DFT results

Q: What does r2SCAN+rVV10 give for Rb2MnSnS4 in I-42m?
A: The maximum site-projected spin moment is 4.406 μB.

Q: What does TASK give for CrCdInF6 in P312?
A: The maximum site-projected spin moment is 3.021 μB.

Task: estimate the r2SCAN+D3(BJ) result for V2S5 in C2/c.
Answer: maximum site-projected spin moment 1.799 μB

Task: estimate the r2SCANh result for LiFeF4 in Cmmm (+1.6% strain applied along the [100] axis).
Answer: maximum site-projected spin moment 4.198 μB, total energy per atom referenced to zero strain 1.453 meV per atom and uniaxial stress (tension positive) 2.662 GPa

Task: estimate the HSE03 result for 2H-VTe2 in P6_3/mmc.
Answer: maximum site-projected spin moment 1.468 μB

Task: estimate the DFT (LDA) result for α-O.
Answer: maximum site-projected spin moment 0.805 μB

Task: estimate the DFT (r2SCAN) result for SrRuTeO6 in P312.
Answer: maximum site-projected spin moment 1.300 μB

Q: What does r2SCANh give for GdSbO4 in P2/c?
A: The maximum site-projected spin moment is 6.933 μB.

Task: estimate the r2SCAN0 result for KGdTe2 in R-3m (-0.8% strain applied along the [0001] axis).
Answer: maximum site-projected spin moment 6.855 μB

Task: estimate the DFT (PBEsol) result for MnHfF6 in Fm-3m.
Answer: maximum site-projected spin moment 4.370 μB

Task: estimate the optB88-vdW result for Cs2MnCl5Br in I4mm.
Answer: maximum site-projected spin moment 2.861 μB

Q: What does hybrid DFT (HSE06) give for Cs2PuCl6 in P-3m1 (biaxially strained by +2.4% in the (11-20) plane)?
A: The maximum site-projected spin moment is 4.246 μB.